## Sb(01-15) (R-3m) on a Nb5Ge3(211) (I4/mcm) substrate
r2SCAN+rVV10 results
interfacial work of separation: 2.14 J/m^2
minimum interfacial distance: 2.59 Å
Φ(Sb) − Φ(Nb5Ge3): -0.20 eV

## Mo3Si(111) (Pm-3n) on an InSe(0001) (P-6m2) substrate
r2SCAN+rVV10 results
remark: this method failed a lab check: work of separation
interfacial work of separation: 1.35 J/m^2